DFT results

Crystal	Symmetry	Theory	Remark	net spin moment [μ_B/atom]
orthorhombic Sn4Co	Ccce	DFT-r2SCAN	the magnetic order is undecided	0.00
trigonal Cu2SrBa3Se4	P3	DFT-r2SCAN	-	0.00
monoclinic Rh2Mg3Sb4	Cc	r2SCAN+rVV10	-	0.00
monoclinic Ti2BC	C2/m	DFT-r2SCAN	-	0.00
MnF3	C2/c	HSE06+D3	the magnetic order is undecided	0.00
Zr3Ni4Bi4	P-43m	DFT-r2SCAN	-	0.00
tetragonal Au5Pt4P	P-42m	DFT-r2SCAN	-	0.00
Cu2(OH)3Cl	P21/m	r2SCAN+rVV10	-	0.00
monoclinic Zn2As2O7	C2/m	DFT-r2SCAN	-	0.00
Hf3GeC2	P63/mmc	revTPSS	-	0.00
Mn5AgGe4	Amm2	DFT-r2SCAN	-	0.01
MoRe4C3	P-6m2	DFT-r2SCAN	-	0.00
monoclinic In2FeSi	P2_1/m	DFT-r2SCAN	-	0.00
Mn4Ni3PdCu8	P4/mmm	DFT-r2SCAN	-	0.00
tetragonal TaMn2Ba4SbO11F	I4mm	DFT-r2SCAN	-	0.02
orthorhombic Al4AcLa3O12	Cmmm	DFT-HSE06	-	0.00
tetragonal Ga4Co8Fe3Ta	P4/mmm	DFT-r2SCAN	the magnetic order is undecided	1.11
Ti3Mn8Sn5	Pm-3m	DFT-r2SCAN	-	1.46
orthorhombic ZrSrBaO4	Cmcm	DFT-r2SCAN	-	0.00
orthorhombic Ti2PN	Pnma	r2SCAN+rVV10	-	0.00
tetragonal Ir7Re	P4/mmm	DFT-r2SCAN	-	0.00
SrCeBiAuO6	Pm	DFT-r2SCAN	-	0.00
trigonal Bi5In2Ni3	P-3m1	r2SCAN+rVV10	-	0.00
tetragonal VMgCuCaSe4	P4/nmm	DFT-r2SCAN	-	0.00